RhAl₂Au₃S₆ in C2/m by r2SCAN meta-GGA => average distance from Rh to its 6 nearest neighbors 2.368 angstrom, average distance from Al to its 6 nearest neighbors 2.400 angstrom
Ir2RhTe3S6 in C2/m by DFT (PBEsol) => average distance from Rh to its 6 nearest neighbors 2.354 angstrom, average distance from Ir to its 6 nearest neighbors 2.354 angstrom